Computed values

compound; system; theory; remark; cleavage work within the CoSi film or substrate, leaving its interfacial layer attached [J/m2]
coincidence interface of B20 CoSi(001) with Ti-terminated TiN(111); near-coincidence 6:15 cell, rotated through 0°, TiN layer under 1.5% and -2.4% in-plane strain; PBEsol; "not checked against measurements; an idealized interface; the interface was relaxed in a higher electronic state; its electronic or magnetic state is unsure"; 3.63